DFT results

Calculations on the neutral V_{In} defect in LaY2In (space group I-4m2, #119) (36-atom cell, from the pure elements) with DFT (r2SCAN) yield a defect formation enthalpy ΔHf of 3.19 eV.
With sX-LDA, we obtain for the Cu_{Ni} defect in γ′-Fe3NiN (1 in 8) (remark: doubtful: the cells may be in different spin or electronic states, so their differences needn't come from the stated change) a total spin moment per cell of 89.01 Bohr magnetons and a maximum local spin moment of 3.628 Bohr magnetons.
Calculations on ordered HgS0.25Se0.75 (space group Pmn21, #31) with DFT (r2SCAN) yield a cell length a of 8.638 Å, a lattice parameter b of 7.497 Å and a c of 7.085 Å.
Calculations on a 2D sheet of Ti2SnPtSe8 (space group C2/m, #12) (1 layer) with rVV10 yield an electron affinity χ of 5.41 eV.
With r2SCAN+SOC, we obtain for MgAg3(0001) (space group P63/mmc, #194) (7.1 Å film) a N(E) within ~0.2 eV of EF of 0.390 states/eV per atom.
With PET-OMat-S (machine-learned potential), we obtain for Cs2NbCl4Br2 (space group I4/mmm, #139) an elastic stiffness coefficient c44 of 4.14 GPa, a highest phonon frequency at q = 0 for the cell used in the calculation of 295.8 cm⁻¹, an isotropic Poisson ratio (VRH) of 0.337, a speed of sound (longitudinal, polycrystalline) of 1.891 km s⁻¹, a vt (polycrystal) of 0.938 km s⁻¹ and a Debye temperature from elastic constants of 95.48 K.
With AM05, we obtain for Au6CuIn2(110) (space group P42/mnm, #136) (12.5 Å film) a N(E) within ~0.2 eV of EF of 0.327 states/eV per atom.
Calculations on the Sn_{In} defect in In2AlN2As (space group Imm2, #44) (1 in 10) with DFT-PBEsol yield a substitutional energy of 0.71 eV.
Calculations on V3SiC(110) (space group Cmcm, #63) (8.6 Å film) with DFT (r2SCAN) yield a mean nearest-neighbor separation of 2.054 Å, a slab thickness d between the centres of the outermost atoms of 7.814 Å and a shortest interatomic distance of 1.909 Å.
With PET-OMat-S (machine-learned potential), we obtain for PdCoNiAuIn6 (space group Pm) a bulk modulus B of 84 GPa.
Calculations on BaCoNiP2(100) (space group I-4m2, #119) (3.8 Å film) with DFT (r2SCAN) yield a mean nearest-neighbor separation of 2.292 Å, a slab thickness d between the centres of the outermost atoms of 3.481 Å and a shortest interatomic distance of 2.087 Å.
Calculations on Ni2HfGe2(100) (space group P4/nmm, #129) (7.5 Å film) with DFT (LDA) yield a work function φ of 4.53 eV.
With AM05, we obtain for the Nb_{Ta} defect in TaVW4Mo2 (space group P-4m2, #115) (1 in 4) a N(E) within ~0.4 eV of EF of 0.463 states/eV per atom.
Calculations on the (110) surface of MnPtCuAl (space group F-43m) (6.4 Å film) with DFT-PBEsol yield a magnetic moment of 1.02 μB per atom.
Calculations on Mg3Nb2O7F (space group P1) (close pair) with DFT-PBEsol (remark: doubtful: the cells may differ in a second way, such as a distortion that only some of them made, so their differences needn't come from the stated change) yield a pair binding energy (negative = bound) of 0.031 eV.
Calculations on CdIn15Se16 (space group P3m1, #156) with GAM (remark: doubtful: the moment doesn't fit the electron count, so bands are partly filled on this k-mesh) yield a maximum local spin moment of 0.030 Bohr magnetons.